Computed values

1. MgCd2SSe2 [Cmc21, #36]: PBEsol lowest zone-center optical phonon frequency (negative if imaginary) 39.18 cm⁻¹
2. HfNi2Te3 [C2/m, #12], (110) surface, 11.2 Å slab: optPBE-vdW (remark: doubtful: it includes the strain energy of another functional's geometry) specific surface energy 0.59 J m⁻²